First-principles data

CsCdSb (space group P63/mmc, hexagonal) by r²SCAN -> effective mass of electrons 0.04 m_0
MgScIrGe (space group F-43m, cubic) by DFT-LDA -> effective mass of electrons 0.24 m_0
ordered LaIn0.5Ga0.5O3 (space group R-3, rhombohedral) by r2SCAN+D3(BJ) -> effective mass of electrons 0.54 m_0
titanium orthosilicate (space group I41md, tetragonal) by HSE -> effective mass of electrons 2.04 m_0
Ba2CaPb3S6 (space group C2/m) by r²SCAN -> effective mass of electrons 0.32 m_0
ordered In0.2Al0.8P0.2Sb0.8 (space group R3m, rhombohedral) by HISS -> effective mass of electrons 0.17 m_0
BAl3P3As (space group Pm, monoclinic) by optB88-vdW (remark: doubtful) -> effective mass of electrons 0.30 m_0
NaCaP (space group P4/nmm, tetragonal) by r²SCAN (remark: doubtful) -> effective mass of electrons 0.28 m_0
ordered Mo0.5W0.5O3 (space group Pma2, orthorhombic) by r²SCAN (remark: doubtful) -> effective mass of electrons 0.42 m_0
Ga2Al2B3P7 (space group I-4m2, tetragonal) by GGA-PBEsol (remark: doubtful) -> effective mass of electrons 0.65 m_0
Sr4S3Se (space group Pm-3m) by GGA-PBEsol -> effective mass of electrons 0.39 m_0
CaC2N2SeS (space group P-1) by GGA-PBEsol (remark: doubtful: it relaxed to a cell whose proportions differ from the given one's by over 8%) -> effective mass of electrons 1.20 m_0
AgAlSnTeS3 (space group P1) by GGA-PBEsol -> effective mass of electrons 0.21 m_0
Li6BiSb (space group Pmmn), 2 + 2 superlattice by GGA-PBEsol (remark: doubtful) -> effective mass of electrons 0.36 m_0
ordered GaSBr0.5I0.5 (space group Pmm2, orthorhombic) by r2SCAN+rVV10 (remark: doubtful) -> effective mass of electrons 0.44 m_0
ordered Cd0.8Hg0.2Se0.2Te0.8 (space group I-4m2, tetragonal) by r²SCAN -> effective mass of electrons 0.06 m_0
ordered In0.5Ga0.25Al0.25Te (space group C2, monoclinic) by MN15-L -> effective mass of electrons 0.41 m_0
LiAlSe2 (space group I4/mcm) by r²SCAN -> effective mass of electrons 0.24 m_0
ordered Ga0.5Al0.5As0.75Sb0.25 (space group Cmm2, orthorhombic) by GGA-PBEsol -> effective mass of electrons 0.06 m_0
SrTeF6 (space group Fm-3m, cubic) by GGA-PBEsol -> effective mass of electrons 1.11 m_0
gallium niobate (space group I-4m2, tetragonal) by GGA-PBEsol (remark: doubtful) -> effective mass of electrons 0.53 m_0
LaTeF (space group P63/mmc, hexagonal) by AM05 -> effective mass of electrons 0.30 m_0
NaBaTeF (space group P4/nmm) by GGA-PBEsol -> effective mass of electrons 0.34 m_0
Cd2InPN4 (space group Pmn21, orthorhombic) by r²SCAN -> effective mass of electrons 0.19 m_0